With r2SCAN+rVV10, we obtain for Rb2Li2CeTe4 in C2/m a calculated band gap of 0.8 eV. With DFT-r2SCAN, we obtain for Sc3ZrO in P4/mmm a ρλ along the worst axis of 20.2 ×10⁻¹⁶ Ω m². Calculations on PbCeWO6 in P-31c with DFT-r2SCAN yield an energy above hull (E_hull) of 132 meV atom⁻¹, a cohesive energy of 6.03 eV atom⁻¹, a volumetric mass density of 7.46 g/cc and a heat of formation with spin-orbit effects included of -2.453 eV atom⁻¹. Calculations on CoSnF6·6H2O in P-1 with r2SCAN+U+rVV10 yield a μ_0M_s of 0.13 T.